Computed values

formula	space group	case	theory	remark	result
kesterite Ag2ZnSiSe4	-	manganese substituting for zinc (Mn_Zn), at the allowed chemical potentials that minimize its formation energy	r²SCAN with HSE06 band edges	-	formation energy at the VBM for charge state +2 0.47 eV; formation energy at the VBM for charge state +1 0.09 eV; formation energy at the VBM for charge state 0 0.01 eV
β-PbO	Pbcm, No. 57	cobalt substituting for lead (Co_Pb), at the allowed chemical potentials that minimize its formation energy	r²SCAN+rVV10 with HSE06 band edges	further charges may be stable	formation energy at the VBM for charge state +3 -0.60 eV
Al3O3N	R-3m, No. 166	gadolinium substituting for aluminum (Gd_Al), 6c site at fractional coordinates (0, 0, 0.37), growth optimized for forming this defect	r²SCAN with HSE06 band edges	-	formation energy at the VBM for charge state +1 1.35 eV; formation energy at the VBM for charge state 0 2.42 eV; formation energy at the VBM for charge state -1 8.86 eV
Sr6Al7O16F	I-42d, No. 122	iron substituting for aluminum (Fe_Al), Wyckoff 16e, fractional coordinates (0.02, 0.73, 0.39), defect formation energy minimized over allowed chemical potentials	r²SCAN with HSE06 band edges	-	formation energy at the VBM for charge state +2 -1.49 eV; formation energy at the VBM for charge state +1 -1.01 eV; formation energy at the VBM for charge state 0 0.55 eV
beta-Al2TiO5	Cmcm	Co on Ti's site, in the growth that favours it most	r²SCAN with HSE06 band edges	-	formation energy at the VBM for charge state +3 -0.39 eV
SrCaNF	R3m, No. 160	fluorine vacancy (V_F), at the allowed chemical potentials that minimize its formation energy	r²SCAN with HSE06 band edges	-	formation energy at the VBM for charge state 0 0.30 eV
zircon-type LuVO4	I41/amd, No. 141	oxygen vacancy (Vac_O), at the allowed chemical potentials that minimize its formation energy	r²SCAN with HSE06 band edges	further charges may be stable	formation energy at the VBM for charge state +2 -4.39 eV
Ge2SiO6	C2/c, No. 15	aluminum substituting for germanium (Al_Ge), at the allowed chemical potentials that minimize its formation energy	r²SCAN with HSE06 band edges	further charges may be stable	formation energy at the VBM for charge state 0 1.59 eV; formation energy at the VBM for charge state -1 3.96 eV
BaSiO3	R-3m, No. 166	barium interstitial (Ba_i), at the allowed chemical potentials that minimize its formation energy	r²SCAN with HSE06 band edges	further charges may be stable	formation energy at the VBM for charge state +2 3.65 eV; formation energy at the VBM for charge state +1 7.34 eV; formation energy at the VBM for charge state 0 10.40 eV
Ba3Al(BO3)3	R-3, No. 148	lanthanum substituting for barium (La_Ba), at the allowed chemical potentials that minimize its formation energy	r²SCAN with HSE06 band edges	further charges may be stable	formation energy at the VBM for charge state +1 -2.94 eV
L-SbOF	-	tin substituting for antimony (Sn_Sb), at the allowed chemical potentials that minimize its formation energy	r²SCAN+rVV10 with HSE06 band edges	-	formation energy at the VBM for charge state +1 0.46 eV
SrSnO3 (strontium tin oxide)	Cmcm, No. 63	tin interstitial (Sn_i), at the allowed chemical potentials that minimize its formation energy	r²SCAN with HSE06 band edges	further charges may be stable	formation energy at the VBM for charge state +3 -1.93 eV; formation energy at the VBM for charge state +2 -0.49 eV